In4SbAs3 (#215) by r2SCAN+rVV10 => crystal density 5.63 g/cc, energy relative to the most stable decomposition products 18 meV per atom, crystal binding energy relative to isolated atoms 3.12 eV per atom, density of states at the Fermi level 0.00 per eV per atom